First-principles data

* amorphous Si₃N₄ with surface densities of 4.3 NH₂ and 4.3 NH per nm², bis(2,4-dimethylpentadienyl)ruthenium adsorbed, surface cell area 1.16 nm²: ωB97M-V//r²SCAN+rVV10 (remark: not checked against measurements; one patch of a glass that a learned potential made; the slab has a lower form) adsorption energy for molecular (undissociated) adsorption, negative if favorable -1.03 eV
* clean Ru(0001), tetrakis(dimethylamido)hafnium adsorbed on a full inhibitor layer of 3-hexyne (bound by hexyne → C6H9* + ½ H2; 3.2 per nm²), surface cell area 1.57 nm²: optB88-vdW//r²SCAN+rVV10 (remark: not checked against measurements) adsorption energy for molecular (undissociated) adsorption, negative if favorable -1.07 eV
* non-crystalline TiO₂ with 4.1 OH groups per square nanometre and Ru(CO)₃(tmm·H) grafted onto O by reaction of Ru(tmm)(CO)₃ with a surface O-H group, H2 adsorbed, surface cell area 1.46 nm²: rev-vdW-DF2//r²SCAN+rVV10 (remark: not checked against measurements; one patch of a glass that a learned potential made) adsorption energy for molecular (undissociated) adsorption, negative if favorable -0.04 eV
* Si(100)(2×1) saturated with one OH/H pair per dimer (all OH on one side of the row), (dimethylamino)trimethylsilane adsorbed, surface cell area 1.18 nm²: HSE06-D3(BJ)//r²SCAN+rVV10 (remark: not checked against measurements) adsorption energy for molecular (undissociated) adsorption, negative if favorable -0.84 eV
* TiN(111) surface with a full O monolayer at bulk-continuation N sites, one in three O present as O-H, H2 adsorbed, surface cell area 0.93 nm²: rev-vdW-DF2//r²SCAN+rVV10 (remark: not checked against measurements) adsorption energy for molecular (undissociated) adsorption, negative if favorable -0.08 eV
* amorphous SiO₂ surface with an OH density of 4.1 nm⁻², bis(cyclopentadienyl)dimethylhafnium adsorbed on a full inhibitor layer of acetic acid (bound by AcOH + OH* → C2H3O2* + H2O; 3.4 per nm²), surface cell area 1.45 nm²: optB88-vdW//r²SCAN+rVV10 (remark: not checked against measurements; one patch of a glass that a learned potential made; the slab has a lower form) adsorption energy for molecular (undissociated) adsorption, negative if favorable -1.02 eV
* amorphous Al₂O₃ surface with an OH density of 7.2 nm⁻², H2 adsorbed on a full inhibitor layer of chlorotrimethylsilane (bound by SiMe3Cl + H* → SiC3H9* + HCl; 2.7 per nm²), surface cell area 1.11 nm²: ωB97M-V//r²SCAN+rVV10 (remark: r2SCAN+rVV10 missed its lab check on layers' densities and losses; one patch of a glass that a learned potential made; the slab has a lower form) adsorption energy for molecular (undissociated) adsorption, negative if favorable -0.07 eV
* amorphous MoO3 with 4.1 OH per nm² (a model of molybdenum's native oxide), tetrakis(dimethylamido)hafnium adsorbed on a full inhibitor layer of acetic acid (bound by AcOH + OH* → C2H3O2* + H2O; 4.1 per nm²), 1.46 nm² cell: optB88-vdW//r²SCAN+rVV10 (remark: not checked against measurements; a structure isn't fully relaxed; includes a rearrangement of the surface; one patch of a glass that a learned potential made; the reference layer relaxed to a lower form) adsorption energy for molecular (undissociated) adsorption, negative if favorable -1.50 eV